DFT results

* H-decorated V_O near the interface between the (100) face of orthorhombic Hf$_{0.5}$Zr$_{0.5}$O$_2$ and amorphous SiO$_2$, 5.7 Å into the amorphous SiO2 from interface 1: HISS (remark: one site in one model; a metastable level in HSE06; the passivant doesn't stay bonded at the defect; includes a wider rearrangement of the stack; its depth differs with its charge; the same calculation in HSE06 missed its lab check) transition level above valence band of orthorhombic Hf0.5Zr0.5O2 (+3/+2) 4.01 eV